Computed values

Crystal	Symmetry	Theory	Remark	Result	experiment
CuInSnSe4	I-4	r2SCAN+rVV10 shifted to the HSE06 gap	-	RI (long-wavelength limit) 2.90; electronic contribution to the dielectric constant 8.41; refractive index n (λ = 589 nm) 3.38; Δn (long-wavelength limit) 0.043; 589 nm birefringence 0.208; direct absorption edge (α = 1 μm⁻¹) 1.29 eV	-
KHCl₂	No. 140	r2SCAN+rVV10 shifted to the HSE06 gap	-	RI (long-wavelength limit) 1.63; electronic contribution to the dielectric constant 2.67; refractive index n (λ = 589 nm) 1.65; Δn (long-wavelength limit) 0.120; 589 nm birefringence 0.128; Abbe's number 48	-
MnInAlS4	I-4	r2SCAN shifted to the HSE06 gap	-	RI (long-wavelength limit) 2.24; electronic contribution to the dielectric constant 5.04; refractive index n (λ = 589 nm) 2.35; Δn (long-wavelength limit) 0.018; 589 nm birefringence 0.022; Abbe's number 16	-
AgTiO(AsO4)	C2/c	r2SCAN shifted to the HSE06 gap	-	RI (long-wavelength limit) 2.10; electronic contribution to the dielectric constant 4.41; refractive index n (λ = 589 nm) 2.19; Δn (long-wavelength limit) 0.253; 589 nm birefringence 0.312; Abbe's number 16	-
Y₂O₂Te	No. 139	r2SCAN shifted to the HSE06 gap	-	RI (long-wavelength limit) 2.50; electronic contribution to the dielectric constant 6.27; refractive index n (λ = 589 nm) 2.68; Δn (long-wavelength limit) 0.245; 589 nm birefringence 0.349; direct absorption edge (α = 1 μm⁻¹) 3.03 eV	-
BaY2O4	Fd-3m	r2SCAN shifted to the HSE06 gap	-	RI (long-wavelength limit) 1.87; electronic contribution to the dielectric constant 3.50; refractive index n (λ = 589 nm) 1.90; Abbe's number 38; direct absorption edge (α = 1 μm⁻¹) 5.41 eV; calculated E_onset − E_g 0.60 eV	-
Hg5O4Cl2	Ibam	r2SCAN shifted to the HSE06 gap	-	RI (long-wavelength limit) 2.23; electronic contribution to the dielectric constant 4.97; refractive index n (λ = 589 nm) 2.39; Δn (long-wavelength limit) 0.078; 589 nm birefringence 0.033; direct absorption edge (α = 1 μm⁻¹) 2.29 eV	-
RbLiNpO₃	No. 63	r2SCAN shifted to the HSE06 gap	-	RI (long-wavelength limit) 1.91; electronic contribution to the dielectric constant 3.66; refractive index n (λ = 589 nm) 2.00; Δn (long-wavelength limit) 0.326; 589 nm birefringence 0.468; Abbe's number 9.1	-
Cs₂AgPmCl₆	No. 225	r2SCAN+rVV10 shifted to the HSE06 gap	4f levels left out	RI (long-wavelength limit) 1.74; electronic contribution to the dielectric constant 3.03; refractive index n (λ = 589 nm) 1.77; Abbe's number 39; direct absorption edge (α = 1 μm⁻¹) 5.38 eV; calculated E_onset − E_g 0.13 eV	-
Mg₃As₂	No. 167	r2SCAN shifted to the HSE06 gap	-	RI (long-wavelength limit) 2.88; electronic contribution to the dielectric constant 8.32; refractive index n (λ = 589 nm) 3.34; Δn (long-wavelength limit) 0.019; 589 nm birefringence 0.052; direct absorption edge (α = 1 μm⁻¹) 2.03 eV	-
AgMnP₂O₇	No. 14	r2SCAN+U shifted to the HSE06 gap	-	RI (long-wavelength limit) 1.85; electronic contribution to the dielectric constant 3.42; refractive index n (λ = 589 nm) 1.93; Δn (long-wavelength limit) 0.087; 589 nm birefringence 0.116; Abbe's number 8.9	-
RbTlAu₂I₄	No. 23	r2SCAN shifted to the HSE06 gap+SOC	-	RI (long-wavelength limit) 2.29; electronic contribution to the dielectric constant 5.23; refractive index n (λ = 589 nm) 2.46; Δn (long-wavelength limit) 0.232; 589 nm birefringence 0.264; Abbe's number 8.8	-
BiGaS₃	No. 40	r2SCAN shifted to the HSE06 gap+SOC	-	RI (long-wavelength limit) 2.80; electronic contribution to the dielectric constant 7.82; refractive index n (λ = 589 nm) 3.24; Δn (long-wavelength limit) 0.072; 589 nm birefringence 0.132; direct absorption edge (α = 1 μm⁻¹) 2.24 eV	-
K₃TlBr₄	No. 139	r2SCAN+rVV10 shifted to the HSE06 gap	-	RI (long-wavelength limit) 1.78; electronic contribution to the dielectric constant 3.18; refractive index n (λ = 589 nm) 1.84; Δn (long-wavelength limit) 0.032; 589 nm birefringence 0.046; Abbe's number 20	-
Cs₂PtAs₂S₆	No. 147	r2SCAN+rVV10 shifted to the HSE06 gap	-	RI (long-wavelength limit) 2.55; electronic contribution to the dielectric constant 6.53; refractive index n (λ = 589 nm) 2.92; Δn (long-wavelength limit) 0.315; 589 nm birefringence 0.540; direct absorption edge (α = 1 μm⁻¹) 2.21 eV	-
LiGaSiO4	R3	r2SCAN shifted to the HSE06 gap	-	RI (long-wavelength limit) 1.60; electronic contribution to the dielectric constant 2.57; refractive index n (λ = 589 nm) 1.62; Δn (long-wavelength limit) 0.012; 589 nm birefringence 0.013; Abbe's number 68	-
Ni₃Se₄O₁₀Cl₂	No. 12	r2SCAN+U shifted to the HSE06 gap	-	RI (long-wavelength limit) 1.93; electronic contribution to the dielectric constant 3.73; refractive index n (λ = 589 nm) 1.97; Δn (long-wavelength limit) 0.179; 589 nm birefringence 0.198; Abbe's number 31	-
Al₅O₃N₃	No. 25	r2SCAN shifted to the HSE06 gap	-	RI (long-wavelength limit) 1.79; electronic contribution to the dielectric constant 3.21; refractive index n (λ = 589 nm) 1.82; Δn (long-wavelength limit) 0.014; 589 nm birefringence 0.015; Abbe's number 49	-
RbTlAl₂Br₈	No. 148	r2SCAN+rVV10 shifted to the HSE06 gap	-	RI (long-wavelength limit) 1.80; electronic contribution to the dielectric constant 3.24; refractive index n (λ = 589 nm) 1.84; Δn (long-wavelength limit) 0.010; 589 nm birefringence 0.012; Abbe's number 30	-
LiF₃	No. 166	r2SCAN shifted to the HSE06 gap	-	RI (long-wavelength limit) 1.88; electronic contribution to the dielectric constant 3.54; refractive index n (λ = 589 nm) 2.00; Δn (long-wavelength limit) 1.351; 589 nm birefringence 1.579; direct absorption edge (α = 1 μm⁻¹) 4.06 eV	-
HoErO₂Se	No. 11	r2SCAN shifted to the HSE06 gap	-	RI (long-wavelength limit) 2.22; electronic contribution to the dielectric constant 4.91; refractive index n (λ = 589 nm) 2.29; Δn (long-wavelength limit) 0.132; 589 nm birefringence 0.162; Abbe's number 21	-
Cs₂RbHg₃F₁₂	No. 5	r2SCAN shifted to the HSE06 gap	-	RI (long-wavelength limit) 2.15; electronic contribution to the dielectric constant 4.61; refractive index n (λ = 589 nm) 1.17; Δn (long-wavelength limit) 0.611; 589 nm birefringence 1.033; direct absorption edge (α = 1 μm⁻¹) 1.30 eV	-
C4H10O	P1	r2SCAN+rVV10 shifted to the HSE06 gap	-	RI (long-wavelength limit) 1.55; electronic contribution to the dielectric constant 2.39; refractive index n (λ = 589 nm) 1.56; Δn (long-wavelength limit) 0.024; 589 nm birefringence 0.024; Abbe's number 76	-
KNO₃-IV	-	r2SCAN shifted to the HSE06 gap	-	RI (long-wavelength limit) 1.57; electronic contribution to the dielectric constant 2.48; refractive index n (λ = 589 nm) 1.59; Δn (long-wavelength limit) 0.174; 589 nm birefringence 0.186; Abbe's number 44	refractive index = 1.335 (at 589 nm, lower of two listed indices), size of the birefringence = 0.17 (orthorhombic nitre, at 589 nm)